First-principles data

Al2AsSb (R3m) by HSE06@PBE → theoretical band gap 0.96 eV
hafnium titanate (P-4m2) by HSE06 → theoretical band gap 4.04 eV; vs experiment: HfTiO4 (orthorhombic, Pbcn): optical gap 3.42 eV (nanostructure, nanocrystalline sputtered film, allowed indirect transition, optical transmission)
Ni3Ag2CuSn2 (Pmm2), ε_biax = +3% in the (001) plane by PBEsol → theoretical band gap 0.00 eV
Ca4BiI5 (I4/mmm) by LDA → theoretical band gap 1.60 eV
hafnium oxide (P42/nmc), ε_biax = -3% in the (001) plane by GW (G0W0@LDA) → theoretical band gap 6.55 eV; vs experiment: unstrained HfO2 (monoclinic, P21/c): band gap 5.8 eV
AsSbSeTe2, freestanding sheet by HSEsol → theoretical band gap 0.90 eV
Na2CaOF2 (P4/mmm), ε_biax = +0.5% in the (001) plane by HSE06@PBE → theoretical band gap 3.78 eV
Sn4PtS10 (P-3m1) by HSE06 → theoretical band gap 1.35 eV